Simulation summary

ωB97M-V/C-PCM//B3LYP-D4 predicts that the aqueous cleavage of the Si-O bond of Si(OPO(OH)2)(OSiH3)2-OSiH3 (a cluster model of SiO2) by water (helped by H3PO4) (associative pathway, 3 additional explicit waters, etchant concentration 1 mol/L) (remark: this method missed its lab check) has a Gibbs free energy of the reactant complex relative to the separated reactants at 25 °C of 4.0 kJ/mol, a free energy of the Si–O bond-forming transition state TS1 relative to the isolated reactants at 25 °C of 39.2 kJ/mol, a free energy of intermediate 1 (adduct) at 25 °C with respect to the separated reactants of 39.9 kJ/mol, a relative Gibbs energy of TS2 (2 H transfers, 25 °C, separated reactants = 0) of 34.6 kJ/mol, a G(INT2, adduct) − G(separated reactants) at 25 °C of 24.9 kJ/mol and a Gibbs free energy of the third intermediate (adduct) relative to the separated reactants at 25 °C of 37.5 kJ/mol.
ωB97M-V/C-PCM//B3LYP-D4 predicts that Si–C bond cleavage in the SiC or SiCO cluster model Si(OH)3-CH2CH2SiH3 by HF2⁻ in aqueous solution (with 3 extra water molecules treated explicitly, 1 mol L⁻¹ etchant, direct pathway involving no adduct) (remark: this method missed its lab check) has a Gibbs free energy of the reactant complex relative to the separated reactants at 25 °C of 7.4 kJ/mol, a Gibbs energy of the transition state relative to the separated reactants (Si-F forms, Si-C breaks and H transfer, 25 °C) of 165.2 kJ/mol and a free energy of the product complex with respect to the isolated reactants at 25 °C of -93.7 kJ/mol.
ωB97M-V/C-PCM//B3LYP-D4 predicts that the silicon nitride wet-etch step in which H2O cleaves the Si-N bond of the model cluster Si(NHSiH3)(OH)2-NHSiH3 in aqueous solution (associative route in pure H₂O, 3 explicit waters in addition to the reactants) (remark: this method missed its lab check) has a Gibbs free energy of the reactant complex relative to the separated reactants at 25 °C of 13.4 kJ/mol, a Gibbs activation energy ΔG‡ of TS1 measured from the separate reactants (2 H transfers with formation of the Si-O bond, 25 °C) of 98.6 kJ/mol, a free energy of intermediate 1 (adduct) at 25 °C with respect to the separated reactants of 97.7 kJ/mol, a Gibbs free energy of the second transition state (H transfer) relative to the separated reactants at 25 °C of 98.2 kJ/mol, a G(INT2, adduct) − G(separated reactants) at 25 °C of 29.8 kJ/mol and a free energy of the product complex with respect to the isolated reactants at 25 °C of -13.9 kJ/mol.
PBE0-D3(BJ)/SMD//B3LYP-D4 gives the attack of HF2⁻ in water that cleaves the Ga–N bond of [Ga(OH)3–NH2]⁻ (an anionic cluster modeling GaN in an alkaline environment) (with 3 extra explicit water molecules and 1 M etchant, route where the new group first attaches to the metal) (remark: this method missed its lab check; continuum solvation is poor at so high a charge; includes the metal's uptake of water; the metal may hold too few waters) a Gibbs free energy of the reactant complex relative to the separated reactants at 25 °C of -34.9 kJ/mol, a free energy of the Ga–F bond-forming transition state TS1 relative to the isolated reactants at 25 °C of -17.4 kJ/mol, a G(intermediate) − G(separated reactants) at 25 °C (bond intact, new non-aqua ligand on the metal) of -41.3 kJ/mol, a relative free energy of TS2 at 25 °C (Ga-N cleavage, separated reactants taken as zero) of -25.7 kJ/mol and a free energy of the product complex with respect to the isolated reactants at 25 °C of -37.2 kJ/mol.
ωB97M-V/C-PCM//B3LYP-D4 gives aqueous Si-N bond rupture in the Si(OSiH3)(NH2)2-NHSiH3 cluster model of Si oxynitride with HF as the etching species (associative pathway, 3 additional explicit waters, etchant concentration 1 mol/L) (remark: this method missed its lab check) a Gibbs free energy of the reactant complex relative to the separated reactants at 25 °C of 21.0 kJ/mol, a free energy of the Si–F bond-forming transition state TS1 relative to the isolated reactants at 25 °C of 25.6 kJ/mol, a free energy of intermediate 1 (adduct) at 25 °C with respect to the separated reactants of -33.6 kJ/mol, a free energy of the second transition state (Si-O bond formation with 2 hydrogen transfers) with respect to the isolated reactants at 25 °C of 32.5 kJ/mol, a G(INT2, adduct) − G(separated reactants) at 25 °C of -52.2 kJ/mol and a Gibbs free energy of the third intermediate (adduct) relative to the separated reactants at 25 °C of -9.8 kJ/mol.
LC-ωPBE-D3(BJ)/SMD//B3LYP-D4 gives HF-induced Ga–O cleavage of Ga(OH)2(H2O)–OIn(OH)2(H2O) in the aqueous phase (cluster representing an oxide of In, Ga, Zn or Sn, such as IGZO or ITO) (with 3 extra explicit water molecules and 1 M etchant, route where the new group first attaches to the metal) (remark: this method missed its lab check; includes the metal's uptake of water; the metal may hold too few waters; forms with a further bridge, which can be much lower, were left out) a Gibbs free energy of the reactant complex relative to the separated reactants at 25 °C of -65.4 kJ/mol, a free energy of the Ga–F bond-forming transition state TS1 relative to the isolated reactants at 25 °C of -34.9 kJ/mol, a G(intermediate) − G(separated reactants) at 25 °C (bond intact, new non-aqua ligand on the metal) of -58.8 kJ/mol, a relative free energy of TS2 at 25 °C (Ga-O cleavage, separated reactants taken as zero) of -33.5 kJ/mol and a free energy of the product complex with respect to the isolated reactants at 25 °C of -46.2 kJ/mol.
ωB97M-V/C-PCM//B3LYP-D4 predicts that the aqueous cleavage of the In-O bond of In(OH)2(H2O)-OSn(OH)3 (a cluster model of an oxide of In, Ga, Zn or Sn, such as IGZO or ITO) by OH⁻ (microsolvated by 3 additional H2O, c(etchant) = 1 mol/L, bond hydrolysis) (remark: this method missed its lab check; includes the metal's uptake of water; the metal may hold too few waters; forms with a further bridge, which can be much lower, were left out) has a Gibbs free energy of the reactant complex relative to the separated reactants at 25 °C of -153.9 kJ/mol, a ΔGTS relative to the free reactants for In–O bond scission at 25 °C of -107.0 kJ/mol and a free energy of the product complex with respect to the isolated reactants at 25 °C of -113.1 kJ/mol.
ωB97M-V/SMD//B3LYP-D4 predicts that the rupture of the Ge–H bond of the Ge model cluster GeH2(GeH3)–H by HF(aq) (with 3 extra water molecules treated explicitly, 1 mol L⁻¹ etchant, direct pathway involving no adduct) (remark: this method missed its lab check) has a Gibbs free energy of the reactant complex relative to the separated reactants at 25 °C of 29.1 kJ/mol, a G(TS) − ΣG(isolated reactants) at 25 °C for Ge–F formation and Ge–H scission with transfer of 4 H of 145.2 kJ/mol and a free energy of the product complex with respect to the isolated reactants at 25 °C of 13.0 kJ/mol.
r²SCAN-D4/SMD//B3LYP-D4 gives the aqueous cleavage of the Si-H bond of Si(AsH2)(SiH3)(OH)-H (a cluster model of silicon with arsenic) by F⁻ (associative pathway, 3 additional explicit waters, etchant concentration 1 mol/L) (remark: this method missed its lab check) a Gibbs free energy of the reactant complex relative to the separated reactants at 25 °C of 14.1 kJ/mol, a free energy of the Si–F bond-forming transition state TS1 relative to the isolated reactants at 25 °C of 37.7 kJ/mol, a free energy of intermediate 1 (adduct) at 25 °C with respect to the separated reactants of 22.7 kJ/mol, a relative free energy of TS2 at 25 °C (Si-H cleavage, separated reactants taken as zero) of 73.5 kJ/mol, a ΔG(separated reactants → Int2) at 25 °C, with the bond cleaved and a new substituent on the central atom of 51.9 kJ/mol and a free energy of the product complex with respect to the isolated reactants at 25 °C of -53.0 kJ/mol.
r²SCAN-D4/SMD//B3LYP-D4 gives the aqueous reaction ZrF3-NHZr(OH)3 + F⁻ (Zr–N cleavage, cluster model of an oxidized Zr nitride surface) (with 3 extra explicit water molecules and 1 M etchant, route where the new group first attaches to the metal) (remark: this method missed its lab check; includes the metal's uptake of water; the metal may hold too few waters; forms with a further bridge, which can be much lower, were left out) a Gibbs free energy of the reactant complex relative to the separated reactants at 25 °C of -143.9 kJ/mol, a free energy of the Zr–F bond-forming transition state TS1 relative to the isolated reactants at 25 °C of -126.4 kJ/mol, a G(intermediate) − G(separated reactants) at 25 °C (bond intact, new non-aqua ligand on the metal) of -198.1 kJ/mol, a relative free energy of TS2 at 25 °C (Zr-N cleavage, separated reactants taken as zero) of -123.8 kJ/mol and a free energy of the product complex with respect to the isolated reactants at 25 °C of -223.2 kJ/mol.
LC-ωPBE-D3(BJ)/SMD//B3LYP-D4 predicts that the aqueous cleavage of the Ti-N bond of Ti(NH2)3-NHTi(NH2)3 (a cluster model of a nitrogen-rich nitride of Ti) by acid hydrolysis with H3O⁺ (microsolvated by 3 additional H2O, c(etchant) = 1 mol/L, bond hydrolysis) (remark: this method missed its lab check; includes the metal's uptake of water; the metal may hold too few waters; forms with a further bridge, which can be much lower, were left out) has a Gibbs free energy of the reactant complex relative to the separated reactants at 25 °C of -470.8 kJ/mol, a ΔGTS relative to the free reactants for Ti–N bond scission at 25 °C of -420.5 kJ/mol and a free energy of the product complex with respect to the isolated reactants at 25 °C of -459.6 kJ/mol.
PBE0-D3(BJ)/SMD//B3LYP-D4 gives the aqueous cleavage of the Si-Si bond of SiH2(OH)-SiH2CH3 (a cluster model of carbon-doped silicon) by HF2⁻ (3 further explicit waters, etchant at 1 mol/L, associative path) (remark: this method missed its lab check) a Gibbs free energy of the reactant complex relative to the separated reactants at 25 °C of 19.2 kJ/mol, a free energy of the Si–F bond-forming transition state TS1 relative to the isolated reactants at 25 °C of 63.8 kJ/mol, a Gibbs free energy of the intermediate (adduct) relative to the separated reactants at 25 °C of 39.2 kJ/mol, a G_rel of TS2 (Si–Si scission + 2 H transfers, 25 °C, zero at isolated reactants) of 92.5 kJ/mol and a free energy of the product complex with respect to the isolated reactants at 25 °C of -85.2 kJ/mol.